reaction In(SiH3)2(g) + e⁻ → In(SiH3)(g) + SiH3⁻(g)
functional: PBE0-D3(BJ)//ωB97X-D3(BJ)
remark: not checked against measurements
thermochemical onset at 0 K: -0.02 eV

RuH2(PF3)3 adsorbed on Ru/Si-terminated CsCl-type RuSi(110)
functional: optB88-vdW//rev-vdW-DF2
remark: the same calculation in rev-vdW-DF2 missed its lab check
formation energy relative to Ru(s), HF(g), PH3(g) and H2(g): -8.27 eV

a-In–Ga–Zn–O with cation ratio In:Ga:Zn = 2:2:1, Ga atom (bonded to 6 O; 3.55 Å from the defect) at interstitial H (charge -1; as H on metal; nearest metals Zn at 1.8 Å, In at 1.8 Å, Ga at 2.5 Å, Ga at 3.1 Å and In at 3.2 Å)
functional: LAK on r2SCAN geometries
remark: such values missed their lab check; a learned potential made the glass; usually not the lowest form at this charge
C_Q(⁷¹Ga): -23.0 MHz

crystalline InGaZnO4 (R3m) at a substitutional Zr doping level of 1.4×10²¹/cm³ (Zn-site fraction 11.1%), crystal with separate Ga and Zn layers, neutral dopants in a periodic supercell, undoped r2SCAN lattice parameters, without SOC
functional: TASK on r2SCAN geometries
remark: the same calculation in HSE06 missed its lab check
calculated Eg(charged) − Eg(neutral) for the undoped host with as many extra electrons in jellium: -0.064 eV
optical bandgap increase of the undoped host with as many excess electrons in a homogeneous neutralizing background: 1.755 eV
optical mass of the pristine host at the same free-electron density with compensating jellium: 0.624 m0
Drude plasma frequency of the pristine host with the same electron concentration and a uniform compensating background: 2.45 eV

(OH + H)/Si(100)-(2×1) (one pair per dimer, all OH on one side of the row), O atom (in O3Ru; bonded to Ru, and to Si of the surface; accepting an H bond from O) of reacted RuO4 (split into O2Ru (on Si) and 2 × O (on Si)), coverage = 0.85/nm2
functional: r2SCAN ΔSCF on r2SCAN+rVV10 geometries
remark: its lab check passed, but had no case like this; other products may be lower; less sure, as electrons probably drifted into a level that the hole pulls down
O 1s BE (vs. E_vac of the adsorbate-free surface, one-point calibration to experiment): 534.41 eV

amorphous Si44N62H26 (a model of SiN:H at 20 at.% H concentration), reaction Si-N + CH3OH → Si-OCH3 + H-N of one molecule with one Si-N bond, one representative 1.74 Å bond, attacked Si coordinated by 1 H and 3 N, leaving N by 3 Si at 111° and 126° to that bond
functional: transition-state theory on r2SCAN+rVV10
remark: not checked against measurements; the glass is a bond-switching model; the attacked bond doesn't fully break; no tunnelling or back reaction
common logarithm of the preexponential factor A in s⁻¹ (T = 900 °C, zero-point contribution included): 13.4

bare Ir(111), Cl atom (in Cl3Sn; bonded to Sn, and to Ir of the surface; one of 3 alike) of reacted SnCl4 (split into Cl3Sn (on Ir) and Cl (on Ir)), coverage 0.98 per nm²
functional: r2SCAN ΔSCF on r2SCAN+rVV10 geometries
remark: not checked against measurements; other products may be lower
ΔBE(Cl 2p3/2) vs. Cl bonded to Sn in SnCl4(g) (adsorbate-free surface work function Φ added): -3.04 eV
initial-state contribution to the Cl 2p3/2 core-level shift relative to Cl bonded to Sn in gas-phase SnCl4, with the work function of the adsorbate-free surface added: -0.15 eV
Cl 2p3/2 final-state shift (screening part only) vs. Sn-bonded Cl in SnCl4(g), after adding the adsorbate-free surface work function: -2.89 eV

the reaction SiBr4* → SiBr3* + Br* on Si-terminated TaSi2(10-12)
functional: RPBE//rev-vdW-DF2
remark: not checked against measurements
reaction energy at infinite separation of the adsorbed species: -0.83 eV

isolated Ir adatom on W(100)
functional: RPBE
remark: the same calculation in r2SCAN+rVV10 missed its lab check on barriers
adatom migration barrier for hopping in the most favourable direction: 1.161 eV
hopping barrier in the direction with the second-lowest diffusion barrier: 1.207 eV
exchange diffusion barrier with a surface atom: 1.480 eV

corundum (Al2O3), substitutional molybdenum on the aluminum site
functional: DD-RSH-CAM
remark: less sure for a partly filled d or f shell; a charge may not be stable; an unsure finite-size correction; the host's gap may be too wide
transition level (5−/3−) above Ev: 9.77 eV
transition level (5−/3−) below Ec: 0.21 eV

Al(CH3CH(CH2)CH3)3Br/Al3Ti(110) (Al-terminated)
functional: rev-vdW-DF2
shortest interfacial Br–Al bond, adsorbate Br to surface Al: 2.53 Å
intra-adsorbate Al–Br bond length: 2.58 Å
max. Al-C bond length (adsorbate): 2.04 Å
longest C-C bond length in the adsorbate: 1.54 Å

aqueous cleavage of the Ti-O bond of Ti(OH)3-OSi(OH)3 (a cluster model of a silicate of Ti) by water, hydrolysis in pure H₂O, 3 explicit waters in addition to the reactants
functional: ωB97M-V/C-PCM//B3LYP-D4
remark: this method missed its lab check; the change with temperature is unreliable; the metal has fewer neighbors than in many solids, so may react far more easily than its film; the metal may hold too few waters; ωB97M-V's barriers on metals are below measured ones; forms with a further bridge, which can be much lower, were left out
per-bond log10 TST rate (rate in s⁻¹) in water alone at T = 80 °C: 7.0
per-bond log10 TST rate (rate in s⁻¹) in water alone at T = 160 °C: 6.3

Ru(CH2CHCHCH)(CO)3/Ru(0001)
functional: rev-vdW-DF2
remark: this method missed its lab check
formation energy relative to Ru(s), CH4(g), H2O(g) and H2(g): 6.33 eV

gas-phase dissociative ionization e⁻ + ZrMeCl3 → ZrMeCl2 + Cl⁺ + 2 e⁻
functional: B2GP-PLYP-D3(BJ)//ωB97X-D3(BJ)
remark: not checked against measurements
thermochemical onset at 0 K: 18.05 eV

the gas-phase dissociation TaF5(OH2) → TaF5 + H2O
functional: PBE0-D3(BJ)//ωB97X-D3(BJ)
remark: not checked against measurements
bond dissociation energy at 0 K: 0.83 eV

B + As system (two neutral atoms in free space), head-on impact, CM-frame energies, lowest electronic state obtained
functional: scalar-relativistic Hartree-Fock
remark: not checked against measurements
classical turning point at 1000 eV: 0.3464 Å
classical turning point at 3000 eV: 0.2082 Å

gaseous CF3CH2CF3, name: 1,1,1,3,3,3-hexafluoropropane
functional: ωB97X-D3(BJ)
zero-point energy: 1.593 eV

reaction Mo(Cp)* + H* → Mo* + CpH* on Mo(111)
functional: RPBE//rev-vdW-DF2
remark: only an estimate, as no saddle converged
ΔE‡ from the separately adsorbed reactants: 2.57 eV

an O vacancy near the interface of amorphous SiO2 on amorphous InGaZnO4 (model 2), 3.2 Å into the amorphous InGaZnO4 from interface 1, at a site bonded to 2 Ga + 1 Zn
functional: r2SCAN meta-GGA
remark: one site in one model; a metastable level in HSE06; the glass itself may hold the carrier; not converged with the cell's size; the same calculation in HSE06 missed its lab check
Fermi level above the amorphous InGaZnO4 VBM at which charge states +1 and 0 have equal formation energy: 1.12 eV

the (110) surface of non-polar orthorhombic (Pbcn) HfO2, with water at a chemical potential of -1.0 eV from a free molecule's energy at 0 K, lowest termination found
functional: r2SCAN+rVV10
remark: this method missed its lab check
surface energy: 0.89 J/m²

substrate-free film of 3 cation planes cut parallel to (110) from a halite-type GaN crystal (Fm-3m), adsorbate-free
functional: r2SCAN on r2SCAN+rVV10 geometries
remark: not checked against measurements
energy of the crystal that it was cut from relative to the bulk wurtzite (P63mc) phase: 929.5 meV per cation

RhAl in Pm-3m, F bound to the Al vacancy, F coordinated by 8 Rh and 6 Al
functional: RPBE on rescaled r2SCAN geometries
remark: not checked against measurements
binding energy Eb between the vacancy and the F interstitial (zero-point vibrations omitted, positive if binding is favourable): 1.50 eV
energy released when the vacancy captures an interstitial F atom (positive if exothermic, with r²SCAN zero-point correction): 1.54 eV

H-covered Al(110) at a coverage of 13.3 H atoms/nm², starting from the clean surface, removal of one surface atom as AlH(g), A = 0.90 nm² per surface cell
functional: RPBE//r2SCAN+rVV10
remark: not checked against measurements; a rebuilt layer, which a real surface needn't reach; an upper bound
lowest-energy removal cost among the sites examined, any ligands taken off the surface: 2.63 eV

low-cristobalite SiO2(101) (single-silanol coverage: 4.9 nm⁻²), band of the bend of OH bonded to Si (mixed with the Si-O stretch of OH bonded to Si; the lower in wavenumber of 2 such; 3 modes per cell) at the reacting site before the step O-H* + Si(nPr)Cl3 → O-SiCl3* + C3H8, A_cell = 1.6 nm²
functional: GGA-PBEsol
remark: not checked against measurements; rough, from few k-points
sum of the two in-plane components of the infrared intensity per cell: 250 km/mol